formula & symmetry & system & functional & result \\
\hline
Ge4MgNi8Zn11 & #44 & - & r²SCAN+rVV10 & D_calc 8.03 g cm⁻³; E_compound − E_competing phases 20 meV/atom; E_coh per atom 3.39 eV/atom; density of states at the Fermi level 0.32 per eV per atom \\
Cu3Ga2Ni6Si & #164 & - & DFT (r2SCAN) & D_calc 8.83 g cm⁻³; E_compound − E_competing phases 33 meV/atom; E_coh per atom 4.44 eV/atom; density of states at the Fermi level 0.54 per eV per atom \\
HfMg2O6Zr & #146 & - & DFT (r2SCAN) & D_calc 6.02 g cm⁻³; E_compound − E_competing phases 40 meV/atom; E_coh per atom 6.66 eV/atom \\
Yb6Ni16Si7 & Fm-3m & - & DFT (r2SCAN) & D_calc 9.23 g cm⁻³; E_compound − E_competing phases 16 meV/atom; E_coh per atom 4.70 eV/atom; density of states at the Fermi level 1.35 per eV per atom \\
BaC2N2TaZr2 & #166 & - & DFT (r2SCAN) & D_calc 8.32 g cm⁻³; E_compound − E_competing phases 125 meV/atom; E_coh per atom 6.88 eV/atom; density of states at the Fermi level 0.21 per eV per atom \\
Pt3Ru2V4 & #139 & - & DFT (r2SCAN) & D_calc 12.97 g cm⁻³; E_compound − E_competing phases 130 meV/atom; E_coh per atom 5.78 eV/atom; density of states at the Fermi level 0.68 per eV per atom \\
VIrSi & F-43m & - & DFT (r2SCAN) & D_calc 9.67 g cm⁻³; E_compound − E_competing phases 62 meV/atom; E_coh per atom 6.23 eV/atom \\
In2Hf3N4 & P-3m1 & - & DFT (r2SCAN) & D_calc 10.05 g cm⁻³; E_coh per atom 6.16 eV/atom; density of states at the Fermi level 0.194 per eV per atom \\
Rb2CuFeF6 & Fm-3m & - & r²SCAN+U & D_calc 4.65 g cm⁻³; E_compound − E_competing phases 55 meV/atom \\
Ba6VMo5O24 & P-1 & no spin & r²SCAN+U & D_calc 4.81 g cm⁻³ \\
Nb5O10Rb2Zr2 & #139 & - & DFT (r2SCAN) & D_calc 5.70 g cm⁻³; E_coh per atom 6.41 eV/atom; density of states at the Fermi level 0.149 per eV per atom \\
Co15Ge2Si3 & I4/mmm & - & DFT (r2SCAN) & D_calc 8.48 g cm⁻³; E_compound − E_competing phases 14 meV/atom; E_coh per atom 4.78 eV/atom; density of states at the Fermi level 0.61 per eV per atom \\
Nb2WB2 & P4/mbm & - & DFT (r2SCAN) & D_calc 10.60 g cm⁻³; E_compound − E_competing phases -6 meV/atom; E_coh per atom 7.33 eV/atom; density of states at the Fermi level 0.25 per eV per atom \\
Ni(N2)(NO3)2 & Pc & - & r²SCAN+U+rVV10 & D_calc 2.41 g cm⁻³; E_compound − E_competing phases 27 meV/atom \\
B4LaW4 & #86 & - & DFT (r2SCAN) & D_calc 12.17 g cm⁻³; E_compound − E_competing phases 124 meV/atom; E_coh per atom 6.96 eV/atom; density of states at the Fermi level 0.51 per eV per atom \\
Na2SSe3SiZn & #115 & - & r²SCAN+rVV10 & D_calc 3.95 g cm⁻³; E_compound − E_competing phases 38 meV/atom; E_coh per atom 3.46 eV/atom \\